First-principles data

[DFT-PBEsol] tetragonal Sc5GeTe4 (I4/m, no. 87), +1.5% [100]/[001] shear strain: D(E) averaged from about 0.2 eV below to about 0.2 eV above EF = 0.614 states/eV per atom, elastic strain energy = 0.439 meV atom⁻¹, τ_shear = 0.390 GPa
[DFT-PBEsol] tetragonal Co3Sn2Sb (P4/mmm, no. 123): R at 589 nm = 46.88 %, imaginary part of the refractive index at 589 nm = 2.578, refractive index n (λ = 193 nm) = 1.376, imaginary part of the refractive index at 193 nm = 3.005